Simulation summary

1. rhombohedral Ba₄ScHfTa₂O₁₂ (No. 166), neutral O-site vacancy, O-rich: r2SCAN formation energy 7.03 eV
2. monoclinic EuB₂O₄ (europium(II) metaborate) (No. 14): r2SCAN shear modulus of elasticity 71 GPa, E-modulus 179 GPa
3. triclinic Na₂Cu(SO₄)₂ (No. 2): r2SCAN+U+rVV10 bulk modulus B0 32 GPa
4. hexagonal Sc₂Te₂Se (No. 194): r2SCAN crystal density 4.93 g/cm3, energy above the lowest-energy combination of other phases 82 meV atom⁻¹, cohesive energy (E_coh) 4.56 eV per atom
5. trigonal RbScHf₂Te₆ (No. 162): r2SCAN+rVV10 Wulff-shape surface energy Σγ_hkl A_hkl/ΣA_hkl 0.33 J m-2, fraction of the Wulff shape covered by the predominant {hkl} family 39 %, flatness of the equilibrium crystal shape 2.09, particle elongation (Gibbs–Wulff construction) 1, particle sphericity from the Wulff construction 0.86, formation energy of a 5 nm nanoparticle -1.057 eV per atom
6. Li2LuHfN3 (R3m): r2SCAN E_form -1.53 eV per atom
7. monoclinic Ba₂Ca₃Si₂N₆ (No. 15): r2SCAN shear modulus of elasticity 45 GPa, E-modulus 117 GPa
8. CuReO4 (Fd-3m): r2SCAN E_form -1.39 eV per atom
9. tetragonal Na₂CdO₂ (No. 139): r2SCAN bulk modulus B0 50 GPa
10. monoclinic InGa₂AlO₆ (No. 12): r2SCAN crystal density 5.68 g/cm3, cohesive energy (E_coh) 5.16 eV per atom
11. Zn15SiSe6S10 (R3m), neutral Zn vacancy, Zn-rich: r2SCAN+rVV10 formation energy 0.11 eV
12. Lu2Sc4WN8 (Cm), temperature: 1600: PET-MAD, by classical dynamics at 300 K linear expansion coefficient α at room temperature from uMLIP molecular dynamics 11.2 ppm/K
13. (1 1 1) cubic PtP₄F₁₂ surface (No. 217): r2SCAN+rVV10 surface energy per unit area 0.12 J m-2
14. monoclinic ZrTi₇O₁₆ (No. 12): r2SCAN average volume per atom 11.8 Å^3/atom
15. Fe2Co (I4/mmm): r2SCAN net magnetization 2.48 μB per atom
16. tetragonal PbHg₆Al₈Te₂₀ (No. 82): r2SCAN+rVV10 net magnetization 0.00 μB per atom
17. Mo (Im-3m): r2SCAN shear modulus of elasticity 127 GPa, E-modulus 330 GPa [measured: shear modulus 117 GPa (297 K), Young's modulus 324 GPa (bcc, 298 K)]
18. orthorhombic CaVO₃, no spin: r2SCAN E_form -3.01 eV per atom
19. (2 0 1) cubic BaPtSi surface (No. 198): r2SCAN electron work function 3.10 eV
20. triclinic SnV₉O₂₅ (No. 2): r2SCAN+U average volume per atom 12.5 Å^3/atom
21. triclinic Lu₂Mn₃O₆ (No. 2): r2SCAN max. atomic moment 4.10 Bohr magnetons, spontaneous magnetization 0.00 T, energetic preference for ferromagnetism over the lowest-lying alternative ordering -75 meV per magnetic atom
22. monoclinic Ta₂FeOsAl₂ (No. 12): r2SCAN shear modulus of elasticity 120 GPa, E-modulus 303 GPa
23. hexagonal barium monoaluminate (No. 173): r2SCAN STH binding energy 0.84 eV, STH level depth 2.20 eV, O-centered hole polaron level depth 2.20 eV
24. (3 1 5̄) monoclinic Sr₁₀As₂Se₇ surface (No. 12): r2SCAN ionization energy 3.14 eV